Simulation summary

silicon (100)-(2×1) with a single bromine on each dimer atom, etch step Br2(g) → Br (near the surface, with no covalent bond to it) + Br (on its neighbour Si), with none of the surface's bonds parted, where Br isn't free, but shares its unpaired electron with Br, 2.9 Å away (the first reaction of Br2 near the Si-Si back bond of (*Si)2(*SiBr)SiBr), surface unit cell of 1.18 nm² / RPBE//r2SCAN+rVV10 (remark: r2SCAN+rVV10 missed its lab check on barriers; a higher saddle may lie on the way; a lower path may exist; a spin crossing wasn't calculated; a structure isn't fully relaxed; another bond may react more easily; the saddle may be that of another motion) / intrinsic activation energy (relative to the adsorbed reactant): 2.14 eV / TS energy relative to separated reactants: 2.26 eV / backward reaction barrier: 0.07 eV / overall barrier (largest rise from any state to a later one): 2.26 eV
hydroxylated α-cristobalite SiO2(101) with 4.9 single silanols per nm², reaction O-SiH(NMe2)2* + O3 → O-Si(NMe2)2(OOOH)* (oxidant's insertion; following O-H* + SiH(NMe2)3 → O-SiH(NMe2)2* + HNMe2; the grafted Si is bonded to one O of the surface), surface cell area 1.63 nm² / HSE06-D3(BJ)//r2SCAN+rVV10 (remark: not checked against measurements; one determinant describes ozone poorly) / activation barrier from the adsorbed state: 0.29 eV / transition state energy with respect to the isolated reactants: 0.03 eV / backward reaction barrier: 3.76 eV
La2O3(0001) (hexagonal, hydroxylated, 10.0 OH/nm²), reaction SiMe3(NMe2) → SiMe3* + NMe2* (with further changes of bonds; SiMe3(NMe2) = (dimethylamino)trimethylsilane), 1.20 nm² surface unit cell / rev-vdW-DF2//r2SCAN+rVV10 (remark: r2SCAN+rVV10 missed its lab check on barriers; the slab has a lower form; the surface has many forms, and lower ones may exist) / Ea from the adsorbed state: 1.12 eV / TS energy relative to separated reactants: 0.45 eV
Si52N56H16 model of Si-rich a-SiN:H with 13% hydrogen content, reaction Si-N + HF → Si-F + H-N of one molecule with one Si-N bond, at the bond with the lowest-energy activated complex found / r2SCAN on r2SCAN+rVV10 geometries (remark: barely checked against measurements; the glass is a bond-switching model; probably about 0.2 eV too low, to judge by coupled cluster on molecules; the molecule may have easier ways to react; the attacked bond doesn't fully break) / energy barrier relative to the most stable pre-reaction complex at the bond: 0.43 eV
uncovered Ag(111) surface, etch step HBr(g) → Br (on 3 Ag) + H (on 3 Ag) (HBr breaking its H-Br bond), surface unit cell of 1.15 nm² / r2SCAN+rVV10 (remark: not checked against measurements) / intrinsic activation energy (relative to the adsorbed reactant): 0.16 eV / TS energy relative to separated reactants: -0.13 eV / backward reaction barrier: 1.15 eV / overall barrier (largest rise from any state to a later one): 0.16 eV
amorphous MoO3 with an OH density of 4.1 nm⁻², as a model of native Mo oxide, reaction Ru(tmm)(CO)3 → Ru(tmm)(CO)2* + CO (Ru(tmm)(CO)3 = tricarbonyl(trimethylenemethane)ruthenium) at a full inhibitor layer of (dimethylamino)trimethylsilane (bound by SiMe3(NMe2) + H* → SiC3H9* + C2H7N; 2.7 per nm²), less one molecule per cell,, 1.46 nm² surface unit cell / optB88-vdW//r2SCAN+rVV10 (remark: not checked against measurements; a structure isn't fully relaxed; from a constrained structure, not a true saddle; one patch of a glass that a learned potential made) / Ea from the adsorbed state: 1.88 eV
amorphous Si3N4 with 4.3 NH2 and 4.3 NH per nm², reaction NH2* + BuSH → SBu* + NH3 (BuSH = butanethiol), 1.16 nm² cell / ωB97M-V//r2SCAN+rVV10 (remark: r2SCAN+rVV10 missed its lab check on barriers; its edge-sharing tetrahedra may be unusually reactive; one patch of a glass that a learned potential made; the slab has a lower form) / Ea from the adsorbed state: 1.07 eV / TS energy relative to separated reactants: 0.30 eV
non-crystalline Ta2O5 with 4.7 surface OH groups per square nanometer, reaction O-H* + MoO2Cl2 → O-MoO2Cl* + HCl, 1.27 nm² surface unit cell / HSE06-D3(BJ)//r2SCAN+rVV10 (remark: r2SCAN+rVV10 missed its lab check on barriers; a higher saddle may lie on the way; a lower path may exist; a proton moves first, over the path's highest saddle; includes a surface proton's move; one patch of a glass that a learned potential made; other bonds change too; the slab has a lower form) / Ea from the adsorbed state: 0.55 eV
bare (100) face of TiN, reaction APTES → C9H22NO3Si* + H* (by C-H scission, with the H going to the surface's N; APTES = (3-aminopropyl)triethoxysilane), 1.16 nm² surface unit cell / RPBE//r2SCAN+rVV10 (remark: r2SCAN+rVV10 missed its lab check on barriers; crowded by its periodic images) / Ea from the adsorbed state: 1.59 eV / TS energy relative to separated reactants: 2.28 eV
BPSG with an atomic ratio B:P:Si = 3:2:14 (modeled as Si28B6P4O75), reaction P-O + H2O → P-OH + H-O of one molecule with one P-O bond, for one 1.58 Å P–O bond chosen for a low-energy transition state, attacked P bonded to 4 O, leaving O bonded to 1 P and 1 Si with a bond angle of 131° / r2SCAN+rVV10 (remark: barely checked against measurements; the glass is a bond-switching model; other bonds change too; probably about 0.2 eV too low, to judge by coupled cluster on molecules; the highest of 3 saddles; the H passes by way of another atom; includes the molecule's move from another atom, where it may react more easily; a higher saddle may lie on the way) / energy barrier relative to the most stable pre-reaction complex at the bond: 1.26 eV
otherwise adsorbate-free Si(001)-(2×1) slab containing rebonded SB steps, reaction H* + H* → H2(g) (recombinative desorption) at two neighbouring rebonded atoms at a step's foot (Ge-H and Ge-H), surface cell area 4.73 nm² / RPBE//r2SCAN+rVV10 (remark: r2SCAN+rVV10 missed its lab check on barriers; a structure isn't fully relaxed; the steps were kept buckled, though a level form with spins is lower in some methods) / forward reaction barrier, Ea,fwd: 1.36 eV / Ea,rev (from adsorbed products): 0.41 eV
monoclinic HfO2(-111) ALD starting surface with 2.3 terminal hydroxyls and 2.3 bridging hydroxyls (OH) per nm², reaction O-H* + Hf(NEt2)4 → O-Hf(NEt2)3* + HNEt2 (first ligand exchange), surface cell area 1.31 nm² / rev-vdW-DF2//r2SCAN+rVV10 (remark: r2SCAN+rVV10 missed its lab check on barriers; crowded by its periodic images) / activation barrier from the adsorbed state: 0.01 eV / transition state energy with respect to the isolated reactants: -1.59 eV / Ea,rev (from adsorbed products): 0.26 eV
strained Si0.75Ge0.25(001)-(2×1):H, lattice-matched in plane to Si (strain −1.0%), reaction Si3H8(g) + H* → SiH3* + Si2H6(g) (exchange with a surface group; the molecule's Si atom gives one of its own H atoms to the leaving group, and takes the surface's) at a surface Si atom, surface cell area 2.36 nm² / rev-vdW-DF2//r2SCAN+rVV10 (remark: not checked against measurements; one random arrangement of the alloy) / activation barrier from the adsorbed state: 1.80 eV / transition state energy with respect to the isolated reactants: 1.35 eV / Ea,rev (from adsorbed products): 1.86 eV / overall kinetic barrier for reaction and desorption (largest cumulative climb between any state and a later one): 1.80 eV
otherwise clean (001) surface of GaAs in the β2(2×4) structure, reaction CH3* + H* → CH4(g) (recombinative desorption) at a threefold atom at the trench's edge and the dimer atom that it bears (Ga-CH3 and As-H), surface cell area 2.55 nm² / r2SCAN+rVV10 (remark: this method missed its lab check on barriers; a higher saddle may lie on the way; the surface rearranged as it relaxed) / forward reaction barrier, Ea,fwd: 1.74 eV / Ea,rev (from adsorbed products): 1.92 eV
Ru (0001), bare, reaction Si(nBu)(OH)3 → Si(nBu)(OH)2* + OH* (Si(nBu)(OH)3 = butyltrihydroxysilane), 1.01 nm² surface unit cell / rev-vdW-DF2//r2SCAN+rVV10 (remark: r2SCAN+rVV10 missed its lab check on barriers) / Ea from the adsorbed state: 0.25 eV / TS energy relative to separated reactants: -1.08 eV
amorphous phase of MgAl2O4, reaction Mg-O + H2O → Mg-OH + H-O of one molecule with one Mg-O bond, one representative site: d(Mg–O) = 2.05 Å, attacked Mg neighbors 5 O, leaving O neighbors 3 Al + 1 Mg, ∠Mg–O–X = 96°, 111°, 114° from this bond / PBE0-D3(BJ) on r2SCAN+rVV10 geometries (remark: barely checked against measurements; a learned potential made the glass; other bonds change too; probably about 0.2 eV too low, to judge by coupled cluster on molecules; the search is unsure in glasses with a metal; includes the molecule's move from another atom, where it may react more easily; next to no barrier is left with zero-point energy; the attacked bond doesn't fully break) / energy barrier relative to the most stable pre-reaction complex at the bond: 0.02 eV
otherwise adsorbate-free AlN(10-10) surface, reaction NH2* → NH* + H* (decomposition of an adsorbed fragment; the group's H moves to a surface N atom that is three or more bonds from its site, and its N atom bonds to a surface Al atom that is two bonds from its site) at two bonded surface atoms (Al-NH2 and N-H), surface cell area 1.23 nm² / HSE06-D3(BJ)//r2SCAN+rVV10 (remark: r2SCAN+rVV10 missed its lab check on barriers) / Ea from an intermediate: 1.59 eV / backward reaction barrier: 0.88 eV
fluorinated anatase TiO2(001), with 4.7 terminal F per nm², etch step HBr(g) → Br (on 1 Ti) + H (on 1 O) (HBr splitting its H-Br bond, starting over Ti and O), surface unit cell of 1.28 nm² / rev-vdW-DF2//r2SCAN+rVV10 (remark: not checked against measurements; a higher saddle may lie on the way; the saddle covers only a later part of the step) / intrinsic activation energy (relative to the adsorbed reactant): 0.25 eV / TS energy relative to separated reactants: 0.01 eV / overall barrier (largest rise from any state to a later one): 0.25 eV
clean Si(001)-2×1 with one Sn atom at the nearest top-layer site of the same type, not bonded to the site, reaction SiH3CH3(g) → SiH2CH3* + H* (dissociative adsorption) at the two atoms of one dimer (bare Si and bare Si), surface cell area 2.36 nm² / rev-vdW-DF2//r2SCAN+rVV10 (remark: r2SCAN+rVV10 missed its lab check on barriers) / activation barrier from the adsorbed state: 0.44 eV / transition state energy with respect to the isolated reactants: -0.14 eV / backward reaction barrier: 1.93 eV
amorphous Al2O3 with 7.2 OH per nm², reaction PhCOOH → C7H5O2* + H* (by O-H scission; PhCOOH = benzoic acid), 1.11 nm² cell / ωB97M-V//r2SCAN+rVV10 (remark: r2SCAN+rVV10 missed its lab check on barriers; includes a surface proton's move; one patch of a glass that a learned potential made; other bonds change too; the slab has a lower form) / Ea from the adsorbed state: 0.32 eV